Simulation summary

| Compound | Space group | Functional | Interband part of Im ε(ω) at a photon energy of 3 eV | Interband part of Im ε(ω) at a photon energy of 5 eV |
|---|---|---|---|---|
| MnAuAl | P63/mmc | r2SCAN | 18 | 6.0 |